First-principles data

hafnium zirconate in Pc, complex formed by hafnium-site titanium and hafnium-site lanthanum (Ti_Hf–La_Hf), polar orthorhombic phase, Hf and Zr in alternate (001) planes, charge 0, spin 1/2, about C1 symmetry, nucleus: O with 1 Ti at 1.86 Å, 1 Zr at 2.24 Å and 1 La at 2.60 Å, 2.23 Å from the atom with the most spin by hybrid DFT (HSE06) (remark: a lower, rearranged state exists) => ¹⁷O isotropic hyperfine coupling constant -48.8 MHz, ¹⁷O anisotropic hfi parameter (A∥ − a)/2 -56.6 MHz, eQV_zz/h at the ¹⁷O nucleus -5.15 MHz, EFG asymmetry parameter η 0.70, spin density integrated over the atom's Voronoi cell 0.355 electrons, l = 0 projected spin population in the atom's PAW sphere 0.008 electrons
alpha-aluminium oxide in R-3c, oxygen-site selenium (Se_O), charge +1, spin 1/2, about C2 symmetry, nucleus: O with 4 Al at 1.87 to 2.01 Å, 2.68 Å from the atom with the most spin, mean of 2 alike by hybrid DFT (HSE06) (remark: this charge is never the stable one) => ¹⁷O isotropic hyperfine coupling constant -11.4 MHz, ¹⁷O anisotropic hfi parameter (A∥ − a)/2 -7.41 MHz, eQV_zz/h at the ¹⁷O nucleus 2.80 MHz, EFG asymmetry parameter η 0.20, spin density integrated over the atom's Voronoi cell 0.043 electrons, l = 0 projected spin population in the atom's PAW sphere 0.002 electrons